DFT results

crystal  space group  system  method  remark  defect formation enthalpy ΔH_f [eV]
ordered Mg0.75Zn0.25O  R-3m  neutral oxygen vacancy defect (next to 6 Mg), 32-atom cell, μ_i = μ_i(pure element)  WC  doubtful: it includes the strain energy of another functional's geometry  6.9
scandium iridium silicide Sc4Ir7Si6  Im-3m  neutral interstitial helium, 34-atom cell, μ_i = μ_i(pure element)  DFT (LDA)  doubtful: it includes the strain energy of another functional's geometry  2.1
Cu3TeS3Cl  R3m  neutral copper vacancy defect, 32-atom cell, μ_i = μ_i(pure element)  DFT-PBEsol  -  0.6
ordered Ge1.5Si1.5N4  R-3m  neutral germanium-on-silicon antisite defect (6-fold site), 28-atom cell, μ_i = μ_i(pure element)  DFT (LDA)  doubtful: it includes the strain energy of another functional's geometry  2.4